triclinic Sc4Ti3O12 (space group P1, no. 1) by r2SCAN meta-GGA → polaron effective mass m*p (electron) 14 m₀